{"compound": "zeta′-Ag2Ga", "method": "DFT-r2SCAN", "V/N [Å3/atom]": 16.8}
{"compound": "La3Ni3Zn", "space_group": "Cmcm", "method": "DFT-r2SCAN", "small-sphere absorption in water over the 400–700 nm range [μm²/μm³]": 14, "small-sphere absorption in water over the 700–1350 nm range [μm²/μm³]": 4.7}
{"compound": "Zr3Fe2Zn3", "space_group": "P-62m", "method": "DFT-r2SCAN", "mean Zr Bader volume [Å3]": 15.3, "mean Fe Bader volume [Å3]": 17.4, "mean Zn Bader volume [Å3]": 18.7}
{"compound": "Ag5Zn", "space_group": "R32", "method": "DFT-r2SCAN", "mean Ag Bader volume [Å3]": 17.3, "mean Zn Bader volume [Å3]": 14.0}
{"compound": "Sr2LaZn2", "space_group": "P4/mbm", "method": "DFT-r2SCAN", "size of the La NMR quadrupolar coupling CQ [MHz]": 28.9, "frequency of the uppermost La NQR line [MHz]": 6.19, "electric field gradient Vzz at Zn [×10²¹ V/m²]": -3.85, "EFG asymmetry parameter η at the Zn site": 0.52, "size of the Zn NMR quadrupolar coupling CQ [MHz]": 11.4, "frequency of the uppermost Zn NQR line [MHz]": 3.25}
{"compound": "Cu3ZnV4O14", "space_group": "P1", "method": "DFT-r2SCAN", "total magnetic moment per atom [μ_B/atom]": 0.05}
{"compound": "Ca2Ir3AlSi4", "space_group": "P-4m2", "method": "DFT-r2SCAN", "ħω_p [eV]": 4.49, "Fermi velocity vF (rms) [×10⁵ m/s]": 5.12, "product of electrical resistivity ρ and carrier mean free path λ [×10⁻¹⁶ Ω m²]": 13.2, "lowest free-carrier plasma energy [eV]": 2.83, "max. plasma freq. [eV]": 5.13, "product of resistivity and electron mean free path along the most favourable axis [×10⁻¹⁶ Ω m²]": 10.2}
{"compound": "HoMoC2", "space_group": "Pnma", "method": "DFT-r2SCAN", "elastic stiffness C44 [GPa]": 123, "elastic stiffness C55 [GPa]": 137, "elastic stiffness C66 [GPa]": 124}
{"compound": "Lu(SeO3)F", "space_group": "P21/m", "method": "DFT-r2SCAN", "conduction-band effective mass [m₀]": 1.70}
{"compound": "Ni2IrSe6", "space_group": "C2/m", "method": "r2SCAN+rVV10", "hyperbolic bandwidth [eV]": 0.00, "mean imaginary dielectric constant ε₂ due to interband transitions at wavelengths of 800 to 2500 nm": 39}
{"compound": "SrZrAs2", "space_group": "R3m", "method": "r2SCAN+rVV10", "ħω_p [eV]": 1.75, "Fermi velocity vF (rms) [×10⁵ m/s]": 4.46, "product of electrical resistivity ρ and carrier mean free path λ [×10⁻¹⁶ Ω m²]": 77.1, "lowest free-carrier plasma energy [eV]": 1.06, "max. plasma freq. [eV]": 2.01, "product of resistivity and electron mean free path along the most favourable axis [×10⁻¹⁶ Ω m²]": 61.4}
{"compound": "C8H2O4Cl4", "space_group": "P21/c", "method": "r2SCAN+rVV10", "bulk elastic modulus [GPa]": 13}
{"compound": "CuAlP2S6", "space_group": "R3", "method": "r2SCAN+rVV10", "density-of-states mass of conduction electrons [m₀]": 0.48, "Nc at room temperature [cm⁻³]": 8.4e+18, "energy difference between the first and second conduction bands [eV]": 0.98, "mh* [m₀]": 1.3, "hole density-of-states effective mass [m₀]": 5.3, "effective valence band density of states (300 K) [cm⁻³]": 3e+20}
{"compound": "CsAg2P2Se6", "space_group": "P-1", "method": "r2SCAN+rVV10", "centroid of the occupied Se 4p PDOS (EF = 0) [eV]": -2.55}
{"compound": "Ba2CaNpO6", "space_group": "P21/c", "method": "DFT-r2SCAN", "density-of-states mass of conduction electrons [m₀]": 8.6, "Nc at room temperature [cm⁻³]": 6.4e+20, "splitting between the lowest CB and the next like-spin CB [eV]": 0.00, "spin splitting between the conduction band edges [eV]": 0.09, "hole density-of-states effective mass [m₀]": 34, "effective valence band density of states (300 K) [cm⁻³]": 5.1e+21}
{"compound": "NaHoNiWO6", "space_group": "P21", "method": "r2SCAN+U", "electron effective mass me* along the b direction [m₀]": 4.2, "me* at 20° from [101] [m₀]": 41}